First-principles data

Calculations on an ordered monolayer of the thiol C8H18S (R-SH → RS* + ½ H2, R = octyl) on clean Ir(111) (5.24 molecules per nm², 1 per cell) with r2SCAN+rVV10 on rev-vdW-DF2 geometries (remark: this kind of calculation missed its lab check; such changes were mostly too negative) yield a work function shift ΔΦ on coating of -2.34 eV. Calculations on interstitial O at the Σ17 (1 -5 5)/(-7 -1 1) asymmetric grain boundary (61.9°) in fluorite CoSi<sub>2</sub> (site ranked 70 of 77 from the most stable by a learned potential, 0.99 solute atoms per nm²) with PBEsol + Landauer transport (remark: the same calculation in r2SCAN missed its lab check on pure metals' clean boundaries; may depend on the cell's size; may not be converged) yield a RA_doped − RA_clean of 0.050 fΩ m², a resistance-area product of 2.91 fΩ m², a 1 − T̄ for electrons incident from the (1 -5 5) grain (T̄ = mean transmission probability) of 70.1 %, a 1 − T̄ for electrons incident from the (-7 -1 1) grain (T̄ = mean transmission probability) of 69.9 % and a conductance per area from the Landauer formula of 0.2408 ×10¹⁵ S/m². Calculations on a free-standing (100) slab of monoclinic (P21/c) ZrO<sub>2</sub> with 6 cation layers (with 2 HCl taken up on each face per 28 Å² cell) with r2SCAN on r2SCAN+rVV10 geometries (remark: not checked against measurements; sensitive to the arrangement of H) yield a magnitude of the vacuum-level step across the film of 0.00 eV. With ωB97M-V//r2SCAN+rVV10, we obtain for the reaction Hf(PMe3)2* + 4 F* → HfF4(PMe3)2(g) at the added Hf atom (originally bonded to 6 F) on HfF<sub>4</sub>(100) with a single extra HfF<sub>4</sub> formula unit (1.52 nm² cell) (remark: not checked against measurements; a state may be metastable) an E<sub>des</sub> of the etch product of 3.14 eV.